Calculated properties

Compound & Symmetry & Case & Functional & Remark & Relative energy vs. I4/mmm ordering [meV/atom] \\
\hline
CdSn$_{2}$S$_{3}$ & #139 & ordered variant in I4mm & LDA & doubtful: it includes the strain energy of another functional's geometry & -0.038 \\
NbW$_{5}$Mo$_{2}$ & #123 & - & HSE & doubtful: it includes the strain energy of another functional's geometry & 0.368 \\
Pb$_{2}$CdSnTe$_{4}$ & #67 & - & HSE & doubtful: it includes the strain energy of another functional's geometry & -9.741 \\
Mg$_{2}$Sc$_{2}$Pd$_{3}$Pt$_{9}$ & #8 & Cm-ordered, unlike-pair fraction 42% & BEEF-vdW & doubtful: it includes the strain energy of another functional's geometry & 1.160 \\
Sc$_{4}$SiSe$_{2}$S & #65 & - & OFR2 & doubtful: it includes the strain energy of another functional's geometry & 13.81 \\
NiAu$_{2}$ & #63 & - & r²SCAN & doubtful: two programs disagree under PBEsol & 35.09 \\
VAl2Fe & Cmme & - & RPA@PBEsol & doubtful: it includes the strain energy of another functional's geometry & 17.36 \\
NbW$_{2}$Al & #123 & P4/mmm-ordered, unlike-pair fraction 67% & HSE12s & doubtful: it includes the strain energy of another functional's geometry & -95.73 \\
Ta$_{2}$NbW$_{5}$ & #42 & - & PET-OMAD-S (machine-learned potential) & - & 3.069 \\
V$_{6}$WPd & #47 & - & SOGGA & doubtful: it includes the strain energy of another functional's geometry & -25.22 \\
Li$_{3}$UO$_{4}$ & #13 & - & PBEsol+U & doubtful: it includes the strain energy of another functional's geometry & 55.41 \\
Ti6MoCu & Cmmm & - & SG4 & doubtful: it includes the strain energy of another functional's geometry & -2.171 \\